We ran r2SCAN on an O atom (bonded to 3 Ga; 2.98 Å from the defect) at an O vacancy (charge +2; the missing O was bonded to 3 Ga; nearest metals Ga at 1.6 Å, Ga at 2.5 Å, Ga at 2.7 Å, Ga at 3.2 Å and Ga at 3.3 Å) in amorphous Ga<sub>2</sub>O<sub>3</sub> (remark: such values missed their lab check; a learned potential made the glass) and found that its ¹⁷O C_Q is 4.87 MHz and its electric field gradient asymmetry parameter is 0.07.
When Y at the Hf position in ferroelectric orthorhombic hafnium oxide (charge 0, spin 1/2, about C1 symmetry, nucleus: Hf with 7 O at 2.02 to 2.22 Å, 2.2 Å from the atom with the most spin) is calculated with HSE06 (remark: a lower, rearranged state exists; the defect's images may have set the spin's place; the electron may be partly the host's own), the atomic spin population (Voronoi partitioning) is -0.019 electrons, the integrated s spin density inside the atomic PAW sphere is -0.001 electrons, the local p-channel spin population (PAW-sphere projection) is -0.001 electrons and the atomic d spin population ρ<sub>d</sub> (PAW sphere) is -0.018 electrons.
When Au adatom on monolayer WS<sub>2</sub>, biaxial tensile strain ε = 1.5%, single-adatom limit is calculated with r²SCAN+rVV10 (remark: this method missed its lab check on barriers), the adatom migration barrier for hopping in the most favourable direction is 0.101 eV.
When migration of Y atoms through the bulk rhodium lattice is calculated with r2SCAN (remark: this method missed its lab check), the overall diffusion activation energy (migration plus any defect formation) is 3.13 eV.
We ran r2SCAN on the complex formed by a vacant O site and H at an interstitial site in anatase titanium dioxide [I4<sub>1</sub>/amd, no. 141] (charge +1, C2v symmetry, local vibrational mode: the highest of 2) (remark: the H fills the vacancy) and found that its harmonic wavenumber is 1296 cm-1, its harmonic vibrational frequency (72-site supercell, single k-point) is 1294 cm-1 and its wavenumber ν̃ in the harmonic approximation for ²H on the defect's H site is 953 cm-1.
We ran RPBE//rev-vdW-DF2 on the splitting of surface-bound Si<sub>2</sub>H<sub>6</sub> into adsorbed SiH<sub>3</sub>SiH<sub>2</sub> and one hydrogen adatom on the silicon-terminated (112) face of tetragonal MoSi<sub>2</sub> precovered with 4.8 chlorine atoms per square nanometer (1.24 nm² surface supercell) (remark: not checked against measurements; the surface itself rearranges; the layer rearranges into a higher form than its reference, and a lower one may exist) and found that its ΔE<sub>r</sub> (each adsorbed species calculated separately) is 0.05 eV.
We ran B2GP-PLYP-D3(BJ)//ωB97X-D3(BJ) on the gas-phase dissociative electron attachment e⁻ + Cu(nacnac)(NH3) → Cu(NH3)⁻ (as loosely held pieces) + nacnac (nacnac: N,N'-dimethyl-2,4-pentanediiminato) (remark: not checked against measurements; spin-contaminated) and found that its 0 K thermochemical limit for the reaction is 3.28 eV.
We ran r²SCAN on r²SCAN+rVV10 geometries on the reaction Sr-O + NH3 → Sr-NH2 + H-O of one molecule with one Sr-O bond in amorphous SrTiO3 (at one 2.41 Å bond picked for a low transition state, with the attacked Sr bonded to 7 O, and the leaving O to 2 Ti and 1 Sr at angles of 106° and 159° to the bond) (remark: not checked against measurements; a learned potential made the glass; other bonds change too; the search is unsure in glasses with a metal) and found that its relative energy ΔE of the reactant complex (free gas + empty glass = 0) is -0.05 eV.
When gaseous MnF3 (name: manganese trifluoride) is calculated with G0W0@ωB97X-D3(BJ)//ωB97X-D3(BJ) (remark: not checked against measurements), the ionization energy of occupied level 13, counted from the highest, degenerate levels grouped is 17.5 eV, the ionization energy of occupied level 14, counted from the highest, degenerate levels grouped is 17.9 eV and the ionization energy of occupied level 15, counted from the highest, degenerate levels grouped is 36.4 eV.
When atomic Si adsorbed on Al/Cu-terminated θ-CuAl2(101) is calculated with rev-vdW-DF2 (remark: this method missed its lab check), the ΔE<sub>form</sub> (ref. SiH<sub>4</sub>(g) and H<sub>2</sub>(g)) is -0.05 eV.
When an In atom (neighbours O at 2.05, 2.08, 2.10, 2.12 and 2.17 Å; nearest metal Zn at 3.13 Å; 2.7 Å from the defect) at an O vacancy (charge +2; the missing O was bonded to 4 In; nearest metals In at 2.3 Å, In at 2.7 Å, In at 2.7 Å, In at 2.8 Å and In at 3.4 Å) in amorphous indium-zinc oxide (5:1 In:Zn) is calculated with r2SCAN (remark: such values missed their lab check, which had only other elements; a learned potential made the glass), the C_Q(¹¹⁵In) is 261 MHz and the electric field gradient asymmetry parameter is 0.52.
We ran r2SCAN on an O atom (bonded to 4 Zn; 2.51 Å from the defect) at interstitial H (charge +1; as a hydroxyl; nearest metals Ga at 2.2 Å, Zn at 2.3 Å, Zn at 2.3 Å, Zn at 2.7 Å and Zn at 2.8 Å) in amorphous mixed oxide of indium, gallium and zinc in the atomic proportions 1:3:6 (remark: not checked against measurements; a learned potential made the glass; includes a lasting rearrangement of the glass; without the cell's charged background, about 0.2 eV higher per unit of positive charge; with the core hole its sign may differ) and found that its initial-state oxygen 1s core-electron binding energy minus its mean value in the film without defects is -0.04 eV and its initial-state contribution to the O 1s binding energy shift, referenced to the same atom with no defect present is 0.05 eV.
We ran r2SCAN on a Ge vacancy near the Al<sub>2</sub>O<sub>3</sub>/Ge(001) interface (in Ge, d = 4.7 Å from interface 1 (top Ge(001) face/Al<sub>2</sub>O<sub>3</sub>), site CN = 4 (Ge)) (remark: one site in one model; one charge is only metastable; includes a wider rearrangement of the stack; not converged with the cell's size; the same calculation in HSE06 missed its lab check) and found that its (-3/-4) charge transition level above the Ge VBM is 0.69 eV.
When an In atom (with a share of the trapped electrons; neighbours O at 2.14, 2.21, 2.22 and 2.32 Å; nearest metal In at 2.97 Å; 3.24 Å from the defect) at interstitial H (charge -1; as a hydroxyl; nearest metals Zn at 2.5 Å, Zn at 2.6 Å, In at 2.7 Å, In at 2.8 Å and In at 2.9 Å) in amorphous indium-zinc oxide (2:1 In:Zn) is calculated with LAK on r²SCAN geometries (remark: such values missed their lab check, which had only other elements; a learned potential made the glass; metals trap two of the electrons, and in HSE06 such forms are almost never as stable as charge +1; includes a lasting rearrangement of the glass), the C_Q(¹¹⁵In) is -212 MHz and the electric field gradient asymmetry parameter is 0.64.
We ran HSE06 on a missing oxygen atom with 2 added hydrogen atoms near the Al<sub>0.25</sub>Ga<sub>0.75</sub>N(0001)/Al<sub>2</sub>O<sub>3</sub> interface (interface 1 between Al<sub>0.25</sub>Ga<sub>0.75</sub>N (Ga face, (0001)) and amorphous Al<sub>2</sub>O<sub>3</sub>, 0.8 Å into the Al<sub>2</sub>O<sub>3</sub>) (remark: one site in one model; a nearby site is lower; a lower state of another sort isn't counted; a lower structure may be missing; not checked against measurements) and found that its binding energy (positive if bound) relative to 2 separate atoms of interstitial H 4.8 Å into the amorphous Al2O3 (Fermi level at mid-gap of Al0.25Ga0.75N) is -1.49 eV.
When interstitial carbon near the interfaces of SiO<sub>2</sub> with the two polar faces of 4H-SiC (model 3) (0.6 Å deep in amorphous SiO<sub>2</sub> (interface 2, C-face 4H-SiC(000-1)/SiO<sub>2</sub>), Q = +2: 1 C, 1 O, Q = -2: 1 C, 1 H, 1 O, 1 Si) is calculated with HSE06 (remark: one site in one model; a metastable level; includes a wider rearrangement of the stack; the defect moves or rebonds away from this site; this method missed its lab check; includes rebonding), the vertical transition level for charge -2 to -1 above the VBM of 4H-SiC is 1.37 eV, the E<sub>rel</sub> (q: -2 → -1, after the vertical transition) is 1.70 eV and the configuration-coordinate difference ΔQ between the -1 and -2 charge states is 21.7 amu^½ Å.
We ran transition-state theory on RPBE//r²SCAN+rVV10 on the etch step (*O)2SiF2 + H2O(g) → (*O)SiF2(OH) + *OH (H2O breaking the Si-O back bond; once the site has reacted with 1 HF) on α-quartz SiO<sub>2</sub>(10-10) with 7.6 vicinal silanols per 100 Å² (1.31 nm² supercell) (remark: r2SCAN+rVV10 missed its lab check on barriers; a higher saddle may lie on the way) and found that its log10 of the elementary-step rate per free surface site in s⁻¹ from the gas at p = 1 Torr and T = 25 °C is -15.6, its log10 of the elementary-step rate per free surface site in s⁻¹ from the gas at p = 1 Torr and T = 250 °C is -8.3, its log10 of the elementary-step rate per free surface site in s⁻¹ from the gas at p = 1 Torr and T = 600 °C is -4.4, its log10 of the rate constant in s⁻¹ for passage from the adsorbed state through the TS at 25 °C is -9.3 and its log10 of the rate constant in s⁻¹ for passage from the adsorbed state through the TS at 250 °C is -0.3.
When Zn at an interstitial site in boron nitride [F-43m, no. 216] (neutral, defect concentration 1 × 10²⁰ cm⁻³) is calculated with PBEsol (partly with r²SCAN force constants) + T-matrix and Boltzmann transport (remark: the same calculation in r2SCAN missed its lab check; from a small supercell, whose images affect the defect strongly), the κ<sub>L</sub> (300 K, massless defect, IFC perturbation only) is 248 W/mK.
We ran HSE06 ΔSCF on r²SCAN+rVV10 geometries on a Si atom (in Cl3Si; bonded to 3 Cl, and to Si of the surface) of the adsorbed product of the step SiCl3* → SiCl2* + Cl* (earlier: Si2Cl6 dissociates at its bond to SiCl3; SiCl3 = trichlorosilyl) on bare Si(100), with buckled dimers (p(2×2)) (coverage 0.85 per nm²) (remark: its lab check passed, but had no case like this; the product may have lower forms) and found that its Si 2p3/2 binding energy (referenced to the vacuum level of the adsorbate-free surface, calibrated to one measured line) is 107.44 eV and its Si 2p3/2 core-level shift with respect to the substrate line is 3.15 eV.
When the Mn_2 cluster on the clean wurtzite ZnO(10-10) surface (best structure from the search, no reaction with the substrate) is calculated with HSE06+D3(BJ)//r²SCAN+rVV10 (remark: the same calculation in r2SCAN+rVV10 missed its lab check; the program warned about an electronic state), the E<sub>bind</sub> per atom, free-atom reference (positive = stable) is 2.13 eV.
When ZrCl<sub>4</sub> adsorbed on AlN(10-10) with one OH on each top Al and one H on each top N (undissociated, 1.08 molecules/nm²) is calculated with r²SCAN+rVV10 (remark: the surface is metastable, as it has a lower form), the deformation energy of the surface is 0.77 eV, the adsorbate distortion energy is 1.16 eV, the interaction term of the adsorption energy, with adsorbate and surface in their deformed geometries is -4.32 eV, the E<sub>c</sub>^nl contribution to E<sub>ads</sub> is -0.51 eV, the change in zero-point energy upon adsorption is 0.02 eV and the highest harmonic ν̃ of the adsorbate is 377 cm-1.
We ran RPBE on an ordered alloy with In on 1 of 16 Ru sites in Ru [P63/mmc] (neutral Ru15In cell of symmetry P-6m2, in tension along [0001], other stresses relaxed) (remark: not checked against measurements; earlier instabilities weren't tested; the pure host has one before its peak) and found that its ideal tensile strength (first maximum of the true stress) is 26.8 GPa, its engineering tensile strain at peak stress is 12.5 % and its change in ideal tensile strength relative to the pure host is -32.8 %.
We ran rev-vdW-DF2 on the band of the scissor of CH2 bonded to C and N (mixed with the antisymmetric deformation of CH3 bonded to N; one mode per cell) at the reacting site after the step Ge-H* + Hf(NEtMe)4 → Ge-NEtMe* + HfH(NEtMe)3 on (2×1)-reconstructed Ge(100) surface with each dimer atom capped by a single H (1.3 nm² supercell) (remark: not checked against measurements; the product may have lower forms) and found that its I<sub>IR</sub> per cell (E ⊥ surface) is 0.0 km/mol.
We ran HSE06 on Ag at the Hf position in HZO [Pc, no. 7] (M<sub>tot</sub> = 0 μ_B at q = -1, M<sub>tot</sub> = 1 μ_B at q = -2) and found that its (2-/-) charge transition level above the VBM is 1.77 eV and its (2-/-) charge transition level below the CBM is 3.84 eV.